DFT results

Within HSE06, a complex of a C-on-Al substitution and a Cl-on-O substitution in α-aluminum oxide (charge +1, spin 1/2, about C1 symmetry, nucleus: Al with 6 O at 1.81 to 2.04 Å, 3.03 Å from the atom with the most spin) is found to have a ²⁷Al nuclear quadrupole coupling constant (NQCC) of 3.78 MHz, an electric field gradient asymmetry parameter of 0.25, a Voronoi spin population of the atom of 0.007 electrons, a l = 0 projected spin population in the atom's PAW sphere of 0.002 electrons, a PAW-sphere p spin population of the atom of 0.003 electrons and a d-projected spin magnetization within the atom's PAW sphere of 0.001 electrons.
Sc on Al's site next to Ti on Al's site in wurtzite AlN [P63mc] (charge 0, spin 1/2, about Cs symmetry, nucleus: Al with 4 N at 1.85 to 1.90 Å, 3.19 Å from the atom with the most spin, mean of 2 alike) was studied in DD-PBE0 on HSE06 geometries, where its ²⁷Al nuclear quadrupole coupling constant (NQCC) equals 2.54 MHz and its Voronoi spin population of the atom equals 0.004 electrons.